Computed values

When Zr on the vanadium site (site 1 of 2) in monoclinic indium vanadate (space group C2/m, monoclinic) (1-in-4 replacement) is calculated with r²SCAN+rVV10, the total spin moment per cell is 1 Bohr magnetons and the largest on-site spin moment is 0.482 Bohr magnetons. We ran SCAN+rVV10 on Cr on the Ni site in NiTl2OsO6 (space group Fm-3m, cubic) (1-in-4 replacement) (remark: not the ground state; doubtful: the moment doesn't fit the electron count, so bands are partly filled on this k-mesh) and found that its total spin moment per cell is 7.778 Bohr magnetons and its largest on-site spin moment is 2.661 Bohr magnetons. When a neutral Zr monovacancy in BaZrSiO5 (space group C2/c, monoclinic) (supercell size: 32 atoms) is calculated with PBEsol+SOC (remark: doubtful: the run may have ended in a false, metastable or unconverged electronic or spin state), the total spin moment per cell is 0.005 Bohr magnetons and the largest on-site spin moment is 0.002 Bohr magnetons. We ran hybrid DFT (HSE06) on Cr substituting for Ru in SrRuO3 (space group I4/mcm) (1 in 8) (remark: doubtful: the run may have ended in a false, metastable or unconverged electronic or spin state) and found that its total spin moment per cell is 11.02 Bohr magnetons and its largest on-site spin moment is 2.786 Bohr magnetons. When Zn substituting for Cu in Co4NiCu (space group P-6) (1 in 6) is calculated with vdW-DF2 (remark: doubtful), the total spin moment per cell is 40.53 Bohr magnetons. We ran r²SCAN+D3(BJ) on As substituting for S in KMgCuS2 (space group P-1) (1 in 12) and found that its total spin moment per cell is 1 Bohr magnetons and its largest on-site spin moment is 0.214 Bohr magnetons. When I on the Te site in Cs6OTe2 (space group P-3, trigonal) (1-in-6 replacement) is calculated with SCAN (remark: doubtful: the moment doesn't fit the electron count, so bands are partly filled on this k-mesh), the total spin moment per cell is 0.750 Bohr magnetons and the largest on-site spin moment is 0.007 Bohr magnetons. When Ni on the Mg site (site 2 of 3) in modified spinel magnesium orthosilicate (1-in-16 replacement) is calculated with DFT (r2SCAN), the total spin moment per cell is 2 Bohr magnetons and the largest on-site spin moment is 1.675 Bohr magnetons. When C substituting for N (next to 1 Al and 3 Ga) in InGa3Al2N6 (space group P31m) (1 in 18) is calculated with PBEsol+SOC (remark: doubtful: the moment doesn't fit the electron count, so bands are partly filled on this k-mesh), the total spin moment per cell is 0.852 Bohr magnetons, the largest on-site spin moment is 0.179 Bohr magnetons and the maximum absolute local orbital moment is 0.002 Bohr magnetons. We ran r²SCAN+rVV10 on K on the Ba site in Ba3NiO4 (space group R-3c, rhombohedral) (1-in-12 replacement) and found that its total spin moment per cell is 9 Bohr magnetons and its largest on-site spin moment is 1.525 Bohr magnetons. We ran PBEsol+U on the neutral Na self-interstitial in Na4UO5 (space group I4/m, tetragonal) (supercell size: 40 atoms) and found that its total spin moment per cell is 1 Bohr magnetons and its largest on-site spin moment is 0.227 Bohr magnetons. When Se on the Cl site (4-fold site) in KMgCl3 (potassium magnesium chloride) (space group P4/mbm, tetragonal) (1-in-24 replacement) is calculated with vdW-DF-cx, the total spin moment per cell is 1 Bohr magnetons and the largest on-site spin moment is 0.819 Bohr magnetons. We ran r²SCAN+D3(BJ) on vanadium on the Si site in K2NiF4-type dicalcium silicate (space group I4/mmm, tetragonal) (1-in-9 replacement) and found that its total spin moment per cell is 1 Bohr magnetons and its largest on-site spin moment is 0.824 Bohr magnetons. We ran GAM on B on the Zn site (site 1 of 6) in AgZn3GaS5 (space group P1, triclinic) (1-in-12 replacement) and found that its total spin moment per cell is 0.999 Bohr magnetons and its largest on-site spin moment is 0.284 Bohr magnetons. When Si on the N site in Zr2N2Se (space group P63/mmc, hexagonal) (1-in-16 replacement) is calculated with DFT (LDA) (remark: doubtful), the total spin moment per cell is 0.185 Bohr magnetons and the largest on-site spin moment is 0.022 Bohr magnetons. When a neutral Sr monovacancy in NaSrAs (space group F-43m, cubic) (supercell size: 24 atoms) is calculated with r²SCAN+D4, the total spin moment per cell is 2 Bohr magnetons and the largest on-site spin moment is 0.201 Bohr magnetons. When Ru substituting for Fe in FeIr7 (space group I4/mmm) (1 in 4) is calculated with TM (remark: doubtful), the total spin moment per cell is 3.429 Bohr magnetons. We ran DFT (PBEsol) on ZrFe4Au (space group F-43m, cubic) and found that its total spin moment per cell is 29.59 Bohr magnetons and its largest on-site spin moment is 1.964 Bohr magnetons. We ran DFT (r2SCAN) on Na on the Sn site in SnS2 (tin disulfide) (space group I41/amd, tetragonal) (1-in-8 replacement) (remark: doubtful: the k-mesh, or the interpolation on it, may be too coarse) and found that its total spin moment per cell is 0.333 Bohr magnetons and its largest on-site spin moment is 0.084 Bohr magnetons. When Ge on the As site in ordered AlP0.6As0.2Sb0.2 (space group R3m, rhombohedral) (1-in-4 replacement) is calculated with DFT (PBEsol) (remark: doubtful: the moment doesn't fit the electron count, so bands are partly filled on this k-mesh), the total spin moment per cell is 0.555 Bohr magnetons and the largest on-site spin moment is 0.051 Bohr magnetons. We ran DFT (r2SCAN) on Ge on the P site in LaPS (space group Pnma, orthorhombic) (1-in-8 replacement) (remark: doubtful: the moment doesn't fit the electron count, so bands are partly filled on this k-mesh) and found that its total spin moment per cell is 0.875 Bohr magnetons and its largest on-site spin moment is 0.158 Bohr magnetons. We ran DFT (LDA) on Zr on the Bi site (site 1 of 3) in Sc2Bi3SbTe9 (space group Cm, monoclinic) (doped with 16.7% zirconium) (remark: doubtful) and found that its total spin moment per cell is 0.002 Bohr magnetons and its largest on-site spin moment is 0.000 Bohr magnetons. We ran DFT (r2SCAN) on As on the S site (site 1 of 2) in CdS (cadmium sulfide) (space group Pmmn, orthorhombic) (1-in-12 replacement) (remark: doubtful: the moment doesn't fit the electron count, so bands are partly filled on this k-mesh) and found that its total spin moment per cell is 0.778 Bohr magnetons and its largest on-site spin moment is 0.242 Bohr magnetons. We ran DFT (PBEsol) on Mn on the Zn site in chalcopyrite zinc tin arsenide (1-in-8 replacement) and found that its total spin moment per cell is 4.926 Bohr magnetons and its largest on-site spin moment is 3.921 Bohr magnetons. When In on the Cd site (next to 4 Te) in ordered Cd0.4Zn0.6S0.4Te0.6 (space group Cm, monoclinic) (1-in-6 replacement) is calculated with TASK (remark: doubtful: the moment doesn't fit the electron count, so bands are partly filled on this k-mesh), the total spin moment per cell is 0.778 Bohr magnetons and the largest on-site spin moment is 0.151 Bohr magnetons. When Ge on the S site (site 1 of 3) in 6H-zinc sulfide (space group P63mc, hexagonal) (1-in-24 replacement) is calculated with DFT (LDA) (remark: doubtful: the moment doesn't fit the electron count, so bands are partly filled on this k-mesh), the total spin moment per cell is 0.624 Bohr magnetons and the largest on-site spin moment is 0.307 Bohr magnetons. We ran vdW-DF on a neutral Al antisite on the Ti site (next to 1 Ag, 5 Al, 6 Cu and 4 Ti) in Ti4AgCu3Al4 (space group Amm2, orthorhombic) (supercell size: 36 atoms) (remark: doubtful) and found that its total spin moment per cell is 8.898 Bohr magnetons. When N on the S site (site 6 of 10) in ZrTi2Sn2S10 (space group P3m1, trigonal) (1-in-30 replacement) is calculated with r²SCAN+D3(BJ), the total spin moment per cell is 1 Bohr magnetons and the largest on-site spin moment is 0.730 Bohr magnetons. When a neutral Sc interstitial in MgSc2MoO6 (space group R3) (40-atom cell) is calculated with DFT (PBEsol), the total spin moment per cell is 9 Bohr magnetons and the largest on-site spin moment is 1.364 Bohr magnetons. When a neutral Ga monovacancy in ordered Ga0.2Al0.8P0.8As0.2 (space group I-4, tetragonal) (supercell size: 40 atoms) is calculated with WC, the total spin moment per cell is 3 Bohr magnetons and the largest on-site spin moment is 0.206 Bohr magnetons. We ran DFT (r2SCAN) on Ba on the Cs site in CsCaAt3 (space group P63/mmc, hexagonal) (1-in-6 replacement) (remark: doubtful: the moment doesn't fit the electron count, so bands are partly filled on this k-mesh) and found that its total spin moment per cell is 0.750 Bohr magnetons and its largest on-site spin moment is 0.350 Bohr magnetons. When N on the O site (site 1 of 4) in CuZnP2O7 (space group C2, monoclinic) (1-in-28 replacement) is calculated with BEEF-vdW, the total spin moment per cell is 5 Bohr magnetons and the largest on-site spin moment is 0.673 Bohr magnetons.